{"compound": "clean W(110)", "system": "reaction MoCl5 → MoCl4* + Cl* at a full inhibitor layer of aniline (bound by aniline → C6H6N* + ½ H2; 2.7 per nm²), lateral cell area: 1.48 nm²", "method": "rev-vdW-DF2//r²SCAN+rVV10", "remark": "not checked against measurements; from a constrained structure, not a true saddle; the inhibitors move aside, over an unknown barrier", "transition-state energy referenced to the reactants at infinite separation [eV]": -3.27, "activation barrier from the adsorbed state [eV]": 0.12, "transition-state energy difference between the inhibited and uninhibited surfaces (inhibited − uninhibited, each at its best site) [eV]": 2.87}